{"compound": "Cs6AuI2Br3", "space_group": "C2/m", "method": "r2SCAN+rVV10", "electron effective mass [m_0]": 0.81}